Calculated properties

Formula	Case	Functional	Remark	Result
amorphous Si<sub>3</sub>N<sub>4</sub> film surface with NH<sub>2</sub> and NH site densities of 4.3 and 4.3 nm⁻², respectively	reaction Ru(tmm)(CO)3 → Ru(tmm)(CO)2* + CO (Ru(tmm)(CO)3 = tricarbonyl(trimethylenemethane)ruthenium) at a full inhibitor layer of acetic acid (bound by AcOH + NH2* → C2H3O2* + NH3; 4.3 per nm²), 1.16 nm² cell	ωB97M-V//r2SCAN+rVV10	not checked against measurements; a spectator ligand has slipped on or left its metal; from a constrained structure, not a true saddle; its edge-sharing tetrahedra may be unusually reactive; one patch of a glass that a learned potential made; the constraint may raise the top; the slab has a lower form; the true top may be higher	transition-state energy (relative to the separated reactants) 1.42 eV; activation barrier (from the adsorbed state) 2.15 eV; shift of the transition-state energy by the inhibitor (inhibited less uninhibited surface, each at its best site) 0.57 eV
amorphous SiO2 with 4.1 OH per nm²	reaction O-H* + RuCp2 → O-Ru(C5H5)* + CpH (RuCp2 = bis(cyclopentadienyl)ruthenium) at a full inhibitor layer of trimethoxy(propyl)silane (bound by Si(nPr)(OMe)3 + H* → SiC5H13O2* + CH4O; 2.8 per nm²), 1.45 nm² cell	ωB97M-V//r2SCAN+rVV10	not checked against measurements; from a constrained structure, not a true saddle; one patch of a glass that a learned potential made; the slab has a lower form	transition-state energy (relative to the separated reactants) 5.01 eV; activation barrier (from the adsorbed state) 5.58 eV; shift of the transition-state energy by the inhibitor (inhibited less uninhibited surface, each at its best site) 4.20 eV
amorphous HfO<sub>2</sub> film surface with an areal OH density of 6.7/nm²	reaction O-H* + Ru(tmm)(CO)3 → O-Ru(CO)3(tmm·H)* (Ru(tmm)(CO)3 = tricarbonyl(trimethylenemethane)ruthenium) at a full inhibitor layer of acetic acid (bound by AcOH + OH* → C2H3O2* + H2O; 6.7 per nm²), less one molecule per cell,, 1.19 nm² cell	optB88-vdW//r2SCAN+rVV10	not checked against measurements; a surface atom is drawn up, over an unknown barrier; an unconfirmed saddle; one patch of a glass that a learned potential made	transition-state energy (relative to the separated reactants) 0.75 eV; activation barrier (from the adsorbed state) 1.44 eV; shift of the transition-state energy by the inhibitor (inhibited less uninhibited surface, each at its best site) 0.49 eV
amorphous Al<sub>2</sub>O<sub>3</sub> film surface with an areal OH density of 7.2/nm²	reaction O-H* + Ru(EtCp)2 → O-Ru(EtCp)* + EtCpH (Ru(EtCp)2 = bis(ethylcyclopentadienyl)ruthenium) at a full inhibitor layer of acetylacetone (enol) (bound by Hacac + OH* → C5H7O2* + H2O; 3.6 per nm²), 1.11 nm² cell	rev-vdW-DF2//r2SCAN+rVV10	not checked against measurements; from a constrained structure, not a true saddle; one patch of a glass that a learned potential made; the slab has a lower form	transition-state energy (relative to the separated reactants) 4.03 eV; shift of the transition-state energy by the inhibitor (inhibited less uninhibited surface, each at its best site) 3.10 eV
clean Ru(0001) surface	reaction [C4H9S]* + HfCp(OMe)3 → OMe* + [C4H9S]Hf(C5H5)(OMe)2 (HfCp(OMe)3 = (cyclopentadienyl)trimethoxohafnium) at a full inhibitor layer of butanethiol (bound by BuSH → C4H9S* + ½ H2; 5.7 per nm²), less one molecule per cell,, 1.57 nm² cell	r2SCAN+rVV10	not checked against measurements; from a constrained structure, not a true saddle; the true top may be higher	transition-state energy (relative to the separated reactants) 2.06 eV; activation barrier (from the adsorbed state) 2.79 eV
bare W(110)	reaction HfCp(NMe2)3 → Hf(C5H5)(NMe2)2* + NMe2* (HfCp(NMe2)3 = (cyclopentadienyl)tris(dimethylamido)hafnium), 1.13 nm² cell	rev-vdW-DF2//r2SCAN+rVV10	r2SCAN+rVV10 missed its lab check on barriers; crowded by its periodic images	transition-state energy (relative to the separated reactants) -2.38 eV